Formula & System & Theory & Remark & Result \\
\hline
Si(111), with one F on each top Si atom & etch step (*Si)3Si• + SF4(g) → (*Si)3SiF + SF3(g) (the dangling bond taking F from SF4), 1.15 nm² cell & HSE06-D3(BJ)//r2SCAN+rVV10 with a CCSD(T) cluster correction & this method missed its lab check on barriers; semilocal DFT tends to lower or remove radicals' barriers & forward activation barrier starting from the adsorbed reactant 0.40 eV; TS energy relative to separated reactants 0.12 eV; activation energy of the reverse reaction, measured from the adsorbed products 1.86 eV; effective barrier including desorption, defined as the largest rise from any state to a later state 0.40 eV \\
bare α-quartz SiO2(0001), closed by siloxane bridges & etch step (*O)4Si + HF(g) + NH3(g) → (*O)3SiF + *OH + NH3(g) (HF breaking the Si-O back bond, with NH3 as the proton's relay), simulation cell of 1.44 nm² & rev-vdW-DF2//r2SCAN+rVV10 & r2SCAN+rVV10 missed its lab check on barriers; the products lie above the transition state; the saddle covers only part of the step & E(TS) − E(adsorbed reactants) 0.11 eV; barrier height relative to the separated reactants -0.81 eV \\